First-principles data

HSE06 on r2SCAN+rVV10 geometries predicts that a free-standing (010) film of 6 cation layers cut from monoclinic (P21/c) ZrO2 (with 1 × (3 O replaced by 2 N) on each face per 27 Å² cell) (remark: not checked against measurements; the k-mesh can miss a band edge) has an electron affinity (from the bulk band edge, mean of both faces) of 1.48 eV.